First-principles data

## diamond cubic Si (space group Fd-3m), interstitial C next to interstitial N, charge -1, Cs symmetry, local vibrational mode: the 2nd highest of 6
RPBE at r²SCAN's lattice results
harmonic wavenumber (64-site cell, one k-point): 995 cm-1

## alpha-quartz SiO2 (space group P3221), C on Si's site next to Ga on Si's site, charge -1, C1 symmetry, local vibrational mode: the 5th highest of 5, in a phonon gap
r²SCAN results
remark: its lab check passed, but had no case like this; may lie within the host's longitudinal optical band
harmonic wavenumber: 913 cm-1
harmonic wavenumber (¹³C in place of ¹²C at the defect's C): 891 cm-1